Simulation summary

r2SCAN+rVV10 gives orthorhombic ScSeI [Pmmn] a per-atom electron population of the occupied Sc(3d) states of 1.6, a per-atom electron population of the occupied Se(4p) states of 4.7, an occupied Se 4p band centre relative to the VBM of -2.30 eV, a per-atom electron population of the occupied I(5p) states of 5.3 and an occupied I 5p band centre relative to the VBM of -1.87 eV. DFT-r2SCAN predicts that orthorhombic Ni₃GeS [Pmc2₁] has a per-atom electron population of the occupied S(3p) states of 4.6 and an EF-referenced center of mass of the occupied S 3p partial DOS of -5.56 eV.